ωB97X-D3(BJ) predicts that gaseous AlFI2⁺ (doublet, cation of: fluorodiiodoaluminium) has a Hirshfeld charge on the Al atom of 0.69 e, a Hirshfeld charge on the F atom of -0.24 e, a Hirshfeld charge on each I atom of 0.27 e, a Hirshfeld spin population on the Al atom of 0.01, a Hirshfeld spin population on the F atom of 0.00 and a Hirshfeld spin population on each I atom of 0.50.
DFT-PBEsol predicts that hexagonal YCuPb (P6₃mc, hexagonal) (r²SCAN geometry) has a product ρλ of resistivity and mean free path (constant mean free path, along a) of 51.8 ×10⁻¹⁶ Ω m², a product ρλ of resistivity and mean free path (constant mean free path, along c) of 113 ×10⁻¹⁶ Ω m² and a product ρλ of resistivity and mean free path (constant mean free path, from the conductivity's mean over directions) of 63.2 ×10⁻¹⁶ Ω m².
B2GP-PLYP-D3(BJ)//ωB97X-D3(BJ) gives gaseous TiCpMe (name: (cyclopentadienyl)(methyl)titanium) (remark: not checked against measurements; an electronic state is unsure) a vertical electron affinity of -0.29 eV.
ωB97M-V/C-PCM//B3LYP-D4 gives the reaction in which H₂O₂ in water oxidizes the germanium–silicon bond of the SiGe model cluster GeF₃-SiH₃ (stepwise oxidative pathway, 1 M etchant, 3 added explicit waters) (remark: this method missed its lab check) a Gibbs energy of the reactant complex relative to the separated reactants (25 °C) of 18.6 kJ/mol, a Gibbs energy of the intermediate relative to the separated reactants (with the bond broken and nothing in its place, 25 °C) of -52.8 kJ/mol, a Gibbs energy of the second transition state relative to the separated reactants (Ge-O forms, O-O breaks and H transfer, 25 °C) of 13.2 kJ/mol and a Gibbs energy of the product complex relative to the separated reactants (25 °C) of -442.0 kJ/mol.
DFT (r2SCAN) gives an O atom (bonded to 2 In and 1 Ga; to 3 In and 1 Ga without the defect; 3.46 Å from the defect) at interstitial H (charge +1; as a hydroxyl; nearest metals Zn at 2.6 Å, Zn at 2.6 Å, Zn at 2.7 Å, In at 2.9 Å and Ga at 3.1 Å) in amorphous InGaZnO4 (cooled at 270 K/ps) (remark: such values missed their lab check; a learned potential made the glass) a quadrupole coupling C_Q of ¹⁷O of 3.49 MHz and a field-gradient asymmetry η of 0.56.
DFT-PBEsol gives wurtzite AlN co-doped with Zn (16.7% of cation sites) and Ti (16.7% of cation sites) ((0001) film, +2% biaxial strain, one Al₃₂Zn₈Ti₈N₄₈ SQS, single-domain) (remark: not checked against measurements) a piezoelectric constant e33 of 2.38 C/m², a piezoelectric constant e31 of -0.45 C/m², a piezoelectric constant e15 of -0.15 C/m² and a piezoelectric constant e31,f of a clamped film of -1.74 C/m².
ωB97M-V/SMD//B3LYP-D4 predicts that the aqueous reaction H2O + H16GeSi9 (SMILES [SiH2]1[SiH]2[SiH2][SiH]3[SiH2][SiH]1[SiH2][GeH]([SiH2]2)[SiH2]3) → H18GeOSi9 (SMILES [OH][GeH]1[SiH2][SiH]2[SiH2][SiH]([SiH3])[SiH2][SiH]([SiH2]2)[SiH2]1) (undissociated molecules at 1 mol/L in pure water, no explicit solvent) (remark: checked against only a few measurements) has a Gibbs energy of reaction at 25 °C of 40.4 kJ/mol and an electronic energy of reaction of 23.4 kJ/mol.
r2SCAN on r2SCAN+rVV10 geometries gives a surface Si atom (bonded to 3 Si, and to O of the adsorbate; level with the adsorbate-free surface's top heavy atom) beside reacted butanal (turned into C4H9O (with H from the slab, on Si)) on Si(100)-(2×1), with one H on each dimer atom (coverage 0.85 per nm²) (remark: other products may be lower) a Bader charge of Si (ground state) of 0.89 e and a Bader charge of Si (with the core hole, counting its charge) of -0.22 e.
scalar-relativistic PBE0 predicts that the isolated neutral V–Hf diatomic system (collision: head-on, energy: CM frame, electronic state: lowest found) (remark: not checked against measurements) has a distance of closest approach (at 300 eV) of 0.833 Å, a distance of closest approach (at 1000 eV) of 0.619 Å and a distance of closest approach (at 3000 eV) of 0.4451 Å.
HSE06 ΔSCF on r2SCAN+rVV10 geometries gives a surface Si atom (bonded to 4 O; 2.2 Å below the adsorbate-free surface's top heavy atom) beside reacted Cl2 (split into CH3Cl (with CH3 from the slab, with no bond to the surface) and Cl (on Si)) on amorphous SiO₂ with 4.1 Si-CH₃ groups/nm² (coverage 0.69 × 10¹⁴ cm⁻²) (remark: its lab check passed, but had no case like this; one small patch, and a learned potential made the glass; other products may be lower) a core-level Si 2p3/2 binding energy (from the vacuum level of the adsorbate-free surface, calibrated to one measured line) of 108.11 eV and a core-level Si 2p3/2 binding-energy shift (relative to the substrate's own line) of 0.01 eV.
RPBE gives H₂S on the clean WC(0001) surface, W-terminated (coverage 1.14 per nm², reacted: split into S (on W) and 2 × H (on W), 2 S-H bonds opened) (remark: the same calculation in r2SCAN+rVV10 missed its lab check; other products may be lower) a reactive adsorption energy from the gas (negative if exothermic) of -4.44 eV.
harmonic transition-state theory on RPBE//rev-vdW-DF2 predicts that the reaction chain-C6* → CCCC* + C2* on Si-terminated NiSi2(111) (chain-C6: a chain of bare carbon atoms) (remark: the surface itself rearranges) has a log10 of the forward rate constant in s⁻¹ (200 °C) of -4.5, a log10 of the forward rate constant in s⁻¹ (300 °C) of -1.2, a log10 of the forward rate constant in s⁻¹ (400 °C) of 1.1 and a log10 of the backward rate constant in s⁻¹ (300 °C, per site at unit coverages) of 6.0.
HSE06 on r2SCAN+rVV10 geometries predicts that an M-phase (P21/c) Hf₀.₅Zr₀.₅O₂ (1̄11) film with 4 layers of metal ions and vacuum on both sides (alternately stacked hafnium and zirconium planes, uncoated) (remark: this method missed its lab check; the k-mesh can miss a band edge) has an ionisation energy (from the bulk band edge, mean of both faces) of 7.91 eV.
DFT (r2SCAN) gives a V_O+2H complex in a-InGaZnO (In:Ga:Zn = 1:2:1) (n-type limit (EF at the CBM), references ½O₂ and ½H₂) (remark: a learned potential made the glass; not checked against measurements) a standard deviation over sites of the formation energy (charge +2) of 0.34 eV and a standard deviation over sites of the formation energy (charge 0) of 0.33 eV.
RPBE ΔSCF on r2SCAN+rVV10 geometries predicts that an Al atom (bonded to 3 H and N) of gaseous trihydrido(trimethylamine)aluminium (AlH3(NMe3)) (isolated gas-phase molecule) (remark: its lab check passed, but lacked some of these elements; its calibration, in a metal, may not carry over) has a core-level Al 2p3/2 binding energy (from the vacuum level, calibrated to one measured line) of 78.45 eV.
rev-vdW-DF2 gives O on Se's site beside O on Se's site in the same plane in free-standing monolayer 2H-WSe2 (remark: a lower bound, as the guest's own compounds aren't counted; not checked against measurements) a formation energy when neutral (W-rich, with O from O2 gas) of -5.10 eV and a formation energy when neutral (Se-rich, with O from O2 gas) of -3.62 eV.
B2GP-PLYP-D3(BJ)//ωB97X-D3(BJ) predicts that the gas-phase dissociation Ga(SMe)3 → Ga(SMe)2 + SMe (remark: not checked against measurements) has a bond dissociation energy at 0 K of 3.35 eV.
transition-state theory on HSE06-D3(BJ)//r2SCAN+rVV10 gives the reaction SiMe3(NMe2) → SiMe3* + NMe2* (SiMe3(NMe2) = (dimethylamino)trimethylsilane) on amorphous Ta₂O₅ surface with an OH density of 4.7 nm⁻² (1.27 nm² supercell, gas pressure 10 Pa) (remark: r2SCAN+rVV10 missed its lab check on sticking probabilities; one patch of a glass that a learned potential made; the product can fall back, so it assumes a further step that takes 1 s; the slab has a lower form; with estimated vibrations) a log10 of the net rate per site in s⁻¹, ignoring competing reactions (150 °C) of 0.8, a log10 of the net rate per site in s⁻¹, ignoring competing reactions (250 °C) of -1.9, a log10 of the net rate per site in s⁻¹, ignoring competing reactions (350 °C) of -3.9 and a log10 of the net rate per site in s⁻¹, ignoring competing reactions (450 °C) of -5.3.
hybrid DFT (HSE06) predicts that Ru in an interstitial position in rhombohedral Pb₂ZrTiO₆ (R3m, rhombohedral) (remark: a lower state may be missing; less sure for a partly filled d or f shell; the host's gap is unsure; this method missed its lab check) has a transition level above valence band (+5/+4) of 0.71 eV, a transition level below conduction band (+5/+4) of 3.22 eV, a transition level above valence band (+2/+1) of 2.23 eV, a transition level below conduction band (+2/+1) of 1.70 eV, a transition level above valence band (+1/0) of 2.75 eV and a transition level below conduction band (+1/0) of 1.18 eV.
RPBE on r2SCAN geometries predicts that an Ir atom dissolved interstitially in amorphous NbN (atom relaxed after insertion at the largest voids, unweighted mean over sites) (remark: not checked against measurements; a learned potential made the glass; the glass settled further at some sites) has a solution energy (against bulk Ir) of 0.81 eV.
r2SCAN+rVV10 gives a single Cu atom adsorbed on W(110) with 1/4 of the top-layer W atoms replaced by Cu (remark: the added element's arrangement is assumed) a distance to the nearest Cu atom (at its lowest site) of 2.33 Å, a height above the clean surface's outermost atom (at its lowest site) of 1.66 Å, a Bader charge (at its lowest site) of -0.22 e and a magnitude of its Hirshfeld spin moment (at its lowest site) of 0.00 μB.
PBEsol + transition-state theory with r2SCAN vibrations gives a Ni-site vacancy in orthorhombic Ni₂Si (Pnma, orthorhombic) (remark: the same calculation in r2SCAN missed its lab check on diffusion in compounds) a log10 of the defect's own diffusion coefficient in cm²/s at 300 °C (along b) of -11.2.
ωB97X-D3(BJ) gives gaseous MgI(NH2)⁻ (doublet, anion of: amidoiodomagnesium) a Hirshfeld charge on the Mg atom of -0.01 e, a Hirshfeld charge on the I atom of -0.53 e, a Hirshfeld charge on the amido ligand of -0.46 e, a Hirshfeld spin population on the Mg atom of 0.86, a Hirshfeld spin population on the I atom of 0.08 and a Hirshfeld spin population on the amido ligand of 0.06.
rev-vdW-DF2 on r2SCAN+rVV10 geometries gives isolated W atom on a suspended pristine 1T-HfS₂ monolayer (remark: not checked against measurements) a barrier to pass through the sheet from where it lands of 2.23 eV.